baddeleyite-type HfO<sub>2</sub>, S<sub>O</sub>-Sr<sub>Hf</sub> associate, charge -1, spin 1/2, on the O site with 3 Hf at a mean 2.08 Å, about C1 symmetry, nucleus: O with 3 Hf at 2.06 to 2.25 Å and 1 S at 2.33 Å, 2.33 Å from the atom with the most spin / r2SCAN on HSE06 geometries (remark: this charge is never the stable one) / ¹⁷O C<sub>Q</sub> -3.02 MHz / spin density integrated over the atom's Voronoi cell 0.277 electrons
Mo in Im-3m, cleavage through a sheet of V on Mo sites in the (100) plane, 2.52 V per nm² or 1 per 4 primitive cells of the plane, neutral cell, cut between atomic planes 1.58 Å apart / PBEsol on rescaled r2SCAN geometries (remark: not checked against measurements; may be of another magnetic state) / change in work of separation per V solute atom vs. the undoped crystal, without surface relaxation 0.04 eV / critical stress σ<sub>c</sub> for rigid cleavage, estimated at the r²SCAN peak-stress opening 43.4 GPa / relative change in cohesive strength vs. the pure crystal (estimated at the r2SCAN peak-stress separation) 2.9 %
clean Rh(111), ordered monolayer of the phosphonic acid C18H39O3P (R-PO(OH)2 → RPO3* + H2, R = octadecyl), areal density 4.02 nm⁻², 1-molecule supercell / rev-vdW-DF2 / number of gauche defects in the chains 0 per cell / average number of bonds formed with the substrate 3 per molecule / average O–Rh bond length (molecule–surface) 2.05 Å
first intermediate in Ge–O bond rupture by aqueous HF<sub>2</sub>⁻ attack on a Ge(OH)–OGeOH cluster representing GeO, 3 further explicit waters, etchant at 1 mol/L, associative path; at this point: adduct / ωB97M-V/SMD//B3LYP-D4 / Ge(central)–O(leaving) Wiberg index 0.66 / partial charge on the central Ge from IAO population analysis 0.82 e / IAO atomic charge on the departing O atom -0.90 e / Wiberg bond order of the new Ge–F bond 0.50
Bi_4 on Si(111) terminated with 1 ML CH<sub>3</sub>, counted as one CH<sub>3</sub> per top Si atom, adsorption only, no surface reaction / r2SCAN+rVV10 (remark: this method missed its lab check) / energy of the non-flat (heaped or upright) geometry referenced to the flat-lying geometry -1.52 eV
Si nitride Si-N bond cleavage by OH⁻ (Si(NH<sub>2</sub>)<sub>2</sub>(OH)-NHSiH<sub>3</sub> cluster, aqueous phase), 1 M etchant, 4 more waters treated explicitly, associative channel / ωB97M-V/SMD//B3LYP-D4 (remark: this method missed its lab check) / product complex (PC) electronic energy relative to infinitely separated reactants -99.9 kJ mol⁻¹
wurtzite-phase ZnO(0001) ALD starting surface with 5.6 bridging hydroxyls (OH) per nm², reaction OH* + phenol → OPh* + H2O (surface group's replacement), 1.08 nm² simulation cell / RPBE//r2SCAN+rVV10 (remark: not checked against measurements; the polar slab has an unscreened field) / adsorption energy prior to reaction, negative for binding 0.00 eV / reaction energy ΔE, separated reactants → separated products, at the most favorable site found 0.08 eV
aqueous acid–base equilibrium [Ta(H<sub>3</sub>SiO<sub>4</sub>)<sub>2</sub>(OH)<sub>3</sub>(H<sub>2</sub>O)] ⇌ H⁺ + [Ta(H<sub>3</sub>SiO<sub>4</sub>)<sub>2</sub>(OH)<sub>4</sub>]⁻, ligand, in any protonation state: silicate / PBE0-D3(BJ)/SMD//B3LYP-D4 with no outer waters and a literature proton hydration energy (remark: the same calculation in ωB97M-V/SMD missed its lab check; the method's mean absolute error on like measurements is 4.1 log units) / acid ionization constant (pK_a) at 25 °C 4.1
mixed adlayer of H<sub>2</sub>S, SH and H on sphalerite-structure ZnS(110), formed by adsorbing one molecule per top-layer Zn and dissociating a third of the molecules, band of the rock of SH2 bonded to Zn (mixed with the wag of SH2 bonded to Zn; 3 modes per cell) at the reacting site before the step S-H* + MoO2Cl2 → S-MoO2Cl* + HCl, slab model with a cell area of 1.2 nm² / DFT (PBEsol) (remark: not checked against measurements; rough, from few k-points) / IR band intensity per simulation cell (sum over both field directions parallel to the surface) 35 km/mol
additional Br atom in a-Ru<sub>50</sub>Ta<sub>50</sub>, in one cell, at the highest saddle of the easiest endless path, with nearby atoms Ru 2.43, Ta 2.49, Ta 2.50, Ru 2.53, Ta 2.62, Ru 2.70, Ru 2.76 Å away, without zero-point energy / DFT (r2SCAN) (remark: not checked against measurements; a most stable site has a host atom moved to another place, and a lower one may have been missed; for H in metallic glasses such barriers are mostly above the measured ones; a learned potential made the glass) / activation energy for diffusion 2.32 eV
a shorted capacitor of wurtzite Zn0.67Mg0.33O (0001) between Ta-ended TaC(111) electrodes, 8 cation planes thick, ordered alloy with zigzag chains of the rarer cation, rock-salt TaC strained to fit the film, single domain, planes counted from the interface that the polarization points away from / r2SCAN+rVV10 (remark: not checked against measurements; an interface reacted) / out-of-plane polar cation–anion displacement δ<sub>z</sub> in cation plane 7 0.59 Å / out-of-plane polar cation–anion displacement δ<sub>z</sub> in cation plane 8 0.66 Å
wurtzite ZnO with Ce on 2.08% of the cation sites and compensating vacancies on 2.08% of the cation sites, stress-free, one quasi-random Zn46CeO48 cell / DFT-LDA (remark: not checked against measurements) / ε<sub>⊥</sub>^S (static, E ⊥ c) 11.16 / static relative permittivity ε<sub>r</sub> along c at constant strain 10.78
gaseous GaMe(OH)2, name: dihydroxo(methyl)gallium / binary-encounter-Bethe (BEB) theory on Hartree-Fock orbitals with an ωB97M-V threshold (remark: this method missed its lab check) / maximum total ionisation cross section by electron impact 8.98 Å²
amorphous In-Ga-Zn oxide (In:Ga:Zn = 2:1:1), O atom (bonded to 2 In and 1 Ga; 3.08 Å from the defect) at interstitial H (charge -1; as H on metal; nearest metals In at 1.8 Å, Ga at 1.9 Å, Ga at 2.7 Å, Ga at 3.2 Å and In at 3.2 Å) / DFT (r2SCAN) (remark: such values missed their lab check; a learned potential made the glass; the structure isn't a minimum in HSE06; usually not the lowest form at this charge; includes a lasting rearrangement of the glass) / ¹⁷O quadrupole coupling C_Q (eQV_zz/h) 4.86 MHz / η<sub>Q</sub> 0.06
alpha-quartz SiO2 in P3221, Ir on Si's site, charge -1, spin 1, about C2 symmetry, nucleus: O with 1 Si at 1.60 Å and 1 Ir at 1.94 Å, 1.94 Å from the atom with the most spin, mean of 2 alike / hybrid DFT (HSE06) / oxygen-17 hyperfine interaction tensor eigenvalue closest to zero -0.50 MHz / ¹⁷O A-tensor eigenvalue of intermediate magnitude 10.2 MHz / principal component of A(¹⁷O) with the largest absolute value -18.1 MHz / A<sub>iso</sub>^core(¹⁷O) 9.51 MHz
MoI<sub>4</sub> on the Si-precovered (16.9 atoms nm⁻²), Si-terminated tetragonal MoSi<sub>2</sub>(112) surface, periodic surface cell of 1.24 square nanometres / optB88-vdW//rev-vdW-DF2 (remark: the same calculation in rev-vdW-DF2 missed its lab check on clean surfaces; the surface itself rearranges; the layer rearranges into a lower form than its reference; the layer has a lower arrangement that the search missed) / adsorption energy E<sub>ads</sub> (negative = bound) -3.50 eV